First-principles data

[Ta(C₆H₄O₂)₂(OH)₂]- in aqueous media, distorted octahedral, singlet, ligand bound by 4 phenolic O; ligand, in any protonation state: catecholate by ωB97M-V/SMD//B3LYP-D4 with no outer waters -> lowest Wiberg bond order from Ta to the ligand's phenolic O 0.64, highest Wiberg bond order from Ta to the ligand's phenolic O 0.66, Wiberg index for the tantalum–hydroxide bond 0.88